Calculated properties

formula	case	theory	remark	FS segregation energy with the solute in its most stable site on either fracture surface, substitutional site in bulk Ru as zero (negative = bound) [eV]
Al-doped (11-24)[1-100] symmetric tilt GB in hcp Ru	one solute atom per 0.65 nm²	r2SCAN	not checked against measurements; the host has moments that may be an artifact	-1.40